- Ga6N3P2As in C222, Hg incorporated on the Ga sublattice (site 2 of 2), dopant: Hg, 8.33%: HISS (remark: doubtful: the cells may be in different spin or electronic states, so their differences needn't come from the stated change) theoretical widest gap near the Fermi level 0.736 eV
- Cu2ZrS3, neutral S vacancy (next to 2 Cu and 2 Zr) in a sheet, 36-atom cell: r²SCAN (remark: doubtful) electron affinity 4.6 eV
- Pt3NiO8 in R-3m, nanosheet, 2-layer slab: LDA ionization energy 7.4 eV
- NiCu3(110) surface in P4/mmm, film thickness 5.3 Å: r²SCAN mean distance to the nearest neighbour 2.458 Å, distance between the film's outermost nuclei 3.545 Å, shortest distance between two atoms 2.427 Å